{"formula": "Ga₇AlAs₈", "sg": "F-43m", "case": "gallium-site copper (CuGa), ordered alloy structure, 4a position with 4 bonds to As averaging 2.46 Å in the host, growth conditions minimizing the defect formation energy, μ − μ(element) = 0 eV for Cu and -0.9 eV for Ga", "xc": "r²SCAN with HSE06 band edges", "remark": "not checked against measurements", "defect formation energy ΔHD,q (q = 0, EF = EV) [eV]": 1.51, "defect formation energy ΔHD,q (q = -1, EF = EV) [eV]": 1.65, "defect formation energy ΔHD,q (q = -2, EF = EV) [eV]": 2.26, "energy of defect formation with the Fermi level at the gap centre [eV]": 0.78}
{"formula": "amorphous phase of In-Ga-Zn-O with 2:1:3 cation stoichiometry", "case": "In atom (bonded to 6 O; 3.10 Å from the defect) at an O vacancy (charge +2; the missing O was bonded to 1 In and 3 Zn; nearest metals Zn at 1.9 Å, Zn at 2.1 Å, In at 2.5 Å, Zn at 2.6 Å and Zn at 3.1 Å)", "xc": "LAK on r²SCAN geometries", "remark": "such values missed their lab check, which had only other elements; a learned potential made the glass", "C_Q(¹¹⁵In) [MHz]": 140}
{"formula": "Ba-doped tetragonal (P42/nmc) ZrO₂ with Ba on 6.25% of cation sites and compensating vacancies on 3.12% of O sites", "case": "on a (001) polar-phase template at -2% epitaxial strain, in its own energetically favored orientation, one Zr₃₀Ba₂O₆₂ quasirandom configuration", "xc": "r²SCAN+rVV10", "remark": "this method missed its lab check; the tetragonal cell is distorted, and is tetragonal only on average", "ΔE relative to the polar Pca2_1 film [meV per formula unit]": -3.4}
{"formula": "α-alumina", "case": "aluminum-site osmium (OsAl), charge +3, spin 1, about C1 symmetry, nucleus: O with 3 Al at 1.92 to 2.13 Å and 1 Os at 1.96 Å, 1.96 Å from the atom with the most spin", "xc": "hybrid DFT (HSE06)", "Np↑ − Np↓ in the atom's PAW sphere [electrons]": 0.060}
{"formula": "additional He atom in a-Ta₂N", "case": "average over simulation cells, zero-point energy not included", "xc": "PBEsol on rescaled r²SCAN geometries", "remark": "not checked against measurements; a cell of the glass isn't fully settled; the settled glass's own saddles weren't calculated, which makes the barrier unsure; a most stable site has a host atom moved to another place, and a lower one may have been missed; one hop may have a higher saddle; for H in metallic glasses such barriers are mostly above the measured ones; a learned potential made the glass", "diffusion energy barrier [eV]": 2.59}
{"formula": "wurtzite AlN", "sg": "P63mc", "case": "Pt on Al's site, charge +1, 2 unpaired electrons, no free-carrier scattering, 1e20 defects/cm³, averaged over directions", "xc": "PBEsol (partly with r²SCAN force constants) + T-matrix and Boltzmann transport", "remark": "the same calculation in r2SCAN missed its lab check on dopants that give free carriers; the defect's scattering is probably a little low; leaves out scattering by the defect's spin or reorientation", "κL (300 K, boundary MFP 20 nm) [W/mK]": 26.8, "κL (300 K, boundary MFP 100 nm) [W/mK]": 52.7, "κL (300 K, boundary MFP 1000 nm) [W/mK]": 75.6}
{"formula": "Q³ α-cristobalite SiO₂(101) surface (4.9 SiOH nm⁻²)", "case": "band of the rock of CH3 bonded to Si (the highest in wavenumber of 3 such; 3 modes per cell) at the reacting site before the step O-SiMe3* + WF6 → O-WF5* + SiMe3F (earlier: SiMe3(NMe2) binds at O-H and loses NMe2 as HNMe2), lateral cell size 1.6 nm²", "xc": "DFT-PBEsol", "remark": "such values missed their lab check in r2SCAN+rVV10", "harmonic vibrational frequency (intensity-weighted average) [cm-1]": 831}
{"formula": "nickel monoaluminide", "sg": "Pm-3m", "case": "chlorine atoms randomly occupying nickel lattice sites, c = 6.1/100 per lattice site, or 12% relative to Ni sites only", "xc": "DFT-PBEsol", "remark": "many defects may have changed form on relaxing", "typical nearest-neighbor distance d(Cl–Cl) [angstrom]": 2.88, "typical separation of Cl from its nearest Ni neighbour [angstrom]": 2.41, "typical separation of Cl from its nearest Al neighbour [angstrom]": 2.35, "typical nearest-neighbor distance d(Ni–Ni) [angstrom]": 2.76, "typical separation of Ni from its nearest Al neighbour [angstrom]": 2.41, "typical nearest-neighbor distance d(Al–Al) [angstrom]": 2.77}
{"formula": "nitrided SiO₂ on the (11-20) face of 4H-SiC", "case": "C atom (bonded to 1 H at 1.11 Å and 3 Si at 1.92 to 1.93 Å; bonded to the added H; 2.3 Å into the 4H-SiC from the interface) at interstitial H (charge +1; 3.3 Å into the 4H-SiC from the interface) in a stack", "xc": "hybrid DFT (HSE06)", "remark": "one small model of the interface", "C IAO charge (ground state) [e]": -1.07}
{"formula": "wurtzite GaN with Lu on 33.3% of the cation sites", "case": "(0001) film at -1% biaxial strain, one quasi-random Ga32Lu16N48 cell, uniform polarization reversal through the layered hexagonal structure", "xc": "r²SCAN+rVV10", "average displacement of the anions with respect to the cations [angstrom]": 1.246, "effective charge per anion over the polarization reversal path [e]": -2.97}
{"formula": "N dangling bond (backed by two Si) with S in place of the N near the interface of Si₂N₂O on Si(001)", "case": "d_int = 0.4 Å (in a-Si₂N₂O, from interface #1)", "xc": "hybrid DFT (HSE06)", "remark": "one site in one model; a metastable level; the defect moves or rebonds away from this site; a nearby site is lower; a lower state of another sort isn't counted; includes a wider rearrangement of the stack; its depth differs with its charge; this method missed its lab check", "defect level (+2/+1) above EV of silicon [eV]": 0.83}
{"formula": "intermediate minimum on the potential energy surface for the gas-phase ligand exchange CuI + Al(CH₃)₂Cl → CuCl + Al(CH₃)₂I", "case": "singlet state, old and new bonds both present", "xc": "PBE0-D3(BJ)//ωB97X-D3(BJ)", "remark": "not checked against measurements", "ΔH_298 with respect to the isolated reactants [kJ mol⁻¹]": -148.5}